Simulation summary

According to r²SCAN+rVV10, B2 HoRh(110) with a body-centered tetragonal In(101) overlayer has a work of separation of 2.00 J/m², a shortest distance across of 2.64 Å and a contact potential of 0.251 eV.
According to r²SCAN+rVV10, cubic RbI(110) with an orthorhombic RuP₂(010) overlayer has a work of separation of 0.506 J/m², a shortest distance across of 3.05 Å and an interface dipole of 1.33 eV.
At the r²SCAN+rVV10 level, cubic InAs(110) with a hexagonal Zr(10-11) overlayer, coincidence cell 2 (remark: this method failed a lab check: work of separation) shows a work of separation of 2.48 J/m².
According to r²SCAN+rVV10, rhombohedral MgTiO₃(0001) with a tetragonal Ca₂ZnN₂(001) overlayer, coincidence cell 2 has a work of separation of 1.38 J/m², a shortest distance across of 1.98 Å and an interface dipole of 0.114 eV.
According to r²SCAN+rVV10, rock-salt HoS(100) with a fcc Pt(100) overlayer has a work of separation of 4.09 J/m², a shortest distance across of 2.90 Å and a contact potential of 3.39 eV.
According to r²SCAN+rVV10, fcc Cu(100) with an orthorhombic Mo₂C(111) overlayer has a work of separation of 3.66 J/m², a shortest distance across of 2.05 Å and a contact potential of -0.564 eV.
At the r²SCAN+rVV10 level, CuAl2-type FeSn₂(110) with a tetragonal MnIr(101) overlayer shows a work of separation of 2.76 J/m², a shortest distance across of 2.60 Å and a contact potential of 0.542 eV.
According to r²SCAN+rVV10, monoclinic CuAl(11-2) with a rhombohedral Y₂C(10-14) overlayer, coincidence cell 3 has a work of separation of 2.52 J/m², a shortest distance across of 1.93 Å and a contact potential of -1.46 eV.
According to r²SCAN+rVV10, rhombohedral RbLaS₂(0001) with a cubic BaF₂(111) overlayer has a work of separation of 0.241 J/m², a shortest distance across of 2.95 Å and an interface dipole of 0.981 eV.
At the r²SCAN+rVV10 level, Fd-3m YIr2(111) on P63/mmc Mg(0001) shows a work of separation of 2.87 J/m², a shortest distance across of 2.63 Å and a contact potential of -0.358 eV.
According to r²SCAN+rVV10, bcc W(110) with a hexagonal Zn(0001) overlayer has a work of separation of 3.07 J/m², a shortest distance across of 2.63 Å and a contact potential of -0.687 eV.
At the r²SCAN+rVV10 level, orthorhombic BaCl₂(001) with a hexagonal CaAgP(10-10) overlayer shows a work of separation of 0.705 J/m², a shortest distance across of 2.73 Å and an interface dipole of 1.27 eV.
According to r²SCAN+rVV10, Fm-3m Pt(100) on Pm-3n W(100), fit 2 has a work of separation of 6.09 J/m², a shortest distance across of 2.43 Å and a contact potential of 1.39 eV.
According to r²SCAN+rVV10, P-31m CaSb2O6(11-20) on P63mc AlN(10-10) has a work of separation of 2.87 J/m², a shortest distance across of 1.75 Å and an interface dipole of 0.840 eV.
According to r²SCAN+rVV10, a Pt(001)/SnO₂(100) (rutile type) stack (remark: this method failed a lab check: a work of adhesion's change between two substrates) has a work of separation of 1.46 J/m², a work of adhesion (at most twice the metal's surface energy) of 1.46 J/m² and a contact angle of 115 degrees.
According to r²SCAN+rVV10, trigonal CaMg₂Sb₂(0001) with an orthorhombic Hf₃AlN(001) overlayer (remark: this method failed a lab check: work of separation) has a work of separation of 1.40 J/m².